Simulation summary

formula	space group	method	Debye temperature from elastic wave velocities [K]	experiment
Ge2O6Ti	C2, No. 5	DFT (r2SCAN)	287.5	-
HfSiW	P3m1, No. 156	vdW-DF2	234.9	-
B2 AgMg	-	DFT-PBEsol	285.5	-
GeO6TiZn2	R3, No. 146	DFT-PBE	587.1	-
Al7PAs5Sb	R3m	PET-OMAD-S (machine-learned potential)	357.0	-
C2VZr	P4/mmm, No. 123	DFT-PBEsol	789.1	-
AlGaN4Sc2	P4/mmm, No. 123	DFT-PBEsol	860.7	-
FeRu2Ta	Fm-3m, No. 225	DFT-PBEsol	403.2	-
MgSn3O4	Cm	DFT-PBE	235.4	-
wurtzite gallium arsenide	P63mc, No. 186	r2SCAN+D3(BJ)	347.6	GaAs (cubic, F-43m): Debye temperature = 344 K
CoMnNb2Sb2	R3m, No. 160	DFT-PBE	384.7	-
β-cobalt	-	DFT-PBE	503.8	Debye temperature = 410 K (cubic)
AsGa4P2Sb	P-42m, No. 111	DFT-PBEsol	345.3	-
GeSi	P63/mmc, No. 194	MACE-MPA-0 (machine-learned potential)	276.6	-
palladium diphosphide	C2/c, No. 15	DFT-PBEsol	432.6	-
Al2AsP	Cm, No. 8	PET-OMAD-S (machine-learned potential)	422.7	-